## rhombohedral BiFeO3 in R3c, As substituting for O, 1 in 18
DFT (r2SCAN) results
remark: doubtful: it includes the strain energy of another functional's geometry
substitution energy E_sub: 5.20 eV

## Cu2ZnGeTe4 in I-4, S substituting for Te, 1 in 16
r²SCAN+SOC results
remark: doubtful: it includes the strain energy of another functional's geometry
substitution energy E_sub: -0.38 eV

## TiFe2Al5 in I4/mmm, Ga substituting for Al (13-fold site), 1 in 20
DFT (r2SCAN) results
remark: doubtful: the cells may differ in a second way, such as a distortion that only some of them made, so their differences needn't come from the stated change
substitution energy E_sub: 0.13 eV

## hexagonal GeSb4Te7 in P-3m1, Ni substituting for Ge, 1 in 4
DFT (LDA) results
remark: doubtful: it includes the strain energy of another functional's geometry
substitution energy E_sub: 1.66 eV

## cubic zinc sulfide, Mg_Zn center, 1 out of 16
DFT (r2SCAN) results
substitution energy E_sub: -1.24 eV

## SnSiGe2 in R3m, Ga_Sn center (site 2 of 2), 1 out of 8
DFT (PBEsol) results
substitution energy E_sub: -0.24 eV

## Mo2Ru3Co3 in P-6m2, Cr_Mo center (site 2 of 2), 1 out of 6
DFT (r2SCAN) results
substitution energy E_sub: 0.76 eV

## L21 Co2FeSi, Ru_Co center, 1 out of 16
DFT (PBEsol) results
substitution energy E_sub: 0.23 eV

## Ga5N2As2Sb in R3m, Si_As center (site 1 of 2), 1 out of 8
MS1 results
remark: doubtful: it includes the strain energy of another functional's geometry
substitution energy E_sub: 1.19 eV

## GeSi5 in Pmn21, N_Ge center, 1 out of 4
hybrid DFT (HSE06) results
substitution energy E_sub: 1.68 eV

## ZrCu7Al5 in Cm, Cd substituting for Al (next to 5 Al, 8 Cu and 1 Zr), 1 in 10
hybrid DFT (HSE06) results
substitution energy E_sub: 0.94 eV

## Ni2Au2In in C2/c, Sn_In center, 1 out of 6
MACE-MPA-0 (machine-learned potential) results
substitution energy E_sub: -0.16 eV

## LaPtAs in P-6m2, Hf_La center, 1 out of 12
hybrid DFT (HSE06) results
remark: doubtful: it includes the strain energy of another functional's geometry
substitution energy E_sub: 2.26 eV

## MgCuInTe3 in Cm, Ga_In center, 1 out of 6
PET-OMAD-S (machine-learned potential) results
substitution energy E_sub: 0.04 eV

## strontium orthostannate in P42/ncm, Au_Sn center, 1 out of 4
SevenNet-l3i5 (machine-learned potential) results
substitution energy E_sub: 5.45 eV

## MoWO6 in P4mm, V substituting for W, 1 in 4
LAK results
remark: doubtful: it includes the strain energy of another functional's geometry
substitution energy E_sub: 1.71 eV

## TiNiAl5 in R3m, Ta_Ti center, 1 out of 4
MACE-MPA-0 (machine-learned potential) results
substitution energy E_sub: 0.21 eV

## iron(II,III) oxide in Fd-3m, W_Fe center (4-fold site), 1 out of 12
DFT (PBEsol) results
substitution energy E_sub: 1.13 eV

## Hf5GaSb3 in P63/mcm, Pb_Sb center, 1 out of 12
DFT (r2SCAN) results
substitution energy E_sub: 0.84 eV

## TiV3In2C2 in P3m1, Ta_Ti center, 1 out of 4
DFT (r2SCAN) results
remark: doubtful: it includes the strain energy of another functional's geometry
substitution energy E_sub: 0.64 eV

## α′-gallium(III) sulfide in Cc, Na_Ga center (site 2 of 2), 1 out of 12
WC results
remark: doubtful: it includes the strain energy of another functional's geometry
substitution energy E_sub: 0.77 eV

## LuSBr in Pmmn, As_S center, 1 out of 8
vdW-DF-C09 results
remark: doubtful: it includes the strain energy of another functional's geometry
substitution energy E_sub: 3.54 eV

## Sr2PdAuIn4 in Amm2, Ni substituting for Pd, 1 in 4
hybrid DFT (HSE06) results
substitution energy E_sub: 1.37 eV

## LaVOSe2 in C2/m, Mn_V center (12-fold site), 1 out of 6
DFT (r2SCAN) results
substitution energy E_sub: 0.78 eV